DFT results

| Crystal | Space group | Functional | Result |
|---|---|---|---|
| La$_3$Ni$_2$Sn$_7$ | Cmmm | r2SCAN | ρ × λ (worst axis) 60.4 ×10⁻¹⁶ Ω m² |
| CaPdZn | Pnma | r2SCAN | ρ × λ (worst axis) 18.4 ×10⁻¹⁶ Ω m² |
| PuRuGaH$_2$ | Cmcm | r2SCAN | ρ × λ (worst axis) 114 ×10⁻¹⁶ Ω m² |
| Ni$_9$Pt$_2$Sb | P4/mmm | r2SCAN | ρ × λ (worst axis) 13.3 ×10⁻¹⁶ Ω m²; spin polarization P of the electric current 56 % |
| Cu$_2$NiTe$_4$ | Imma | r2SCAN | ρ × λ (worst axis) 15.9 ×10⁻¹⁶ Ω m²; spin polarization P of the electric current 9 % |
| Hf5ZnBi3 | P63/mcm | r2SCAN | ρ × λ (worst axis) 35.1 ×10⁻¹⁶ Ω m² |
| Pd4ZnAl3 | R-3m | r2SCAN | ρ × λ (worst axis) 10.0 ×10⁻¹⁶ Ω m² |
| Sc3Zr3MnBi2 | P-62m | r2SCAN | ρ × λ (worst axis) 45.2 ×10⁻¹⁶ Ω m² |
| Ca$_3$AgGe$_3$ | Cmcm | r2SCAN | ρ × λ (worst axis) 626 ×10⁻¹⁶ Ω m² |
| AgGa$_4$Bi | C2/m | r2SCAN | ρ × λ (worst axis) 26.3 ×10⁻¹⁶ Ω m² |
| Ti$_4$TaB$_6$ | Cmmm | r2SCAN | ρ × λ (worst axis) 24.4 ×10⁻¹⁶ Ω m² |
| Sr$_2$CaSn$_6$ | C2/m | r2SCAN | ρ × λ (worst axis) 65.9 ×10⁻¹⁶ Ω m² |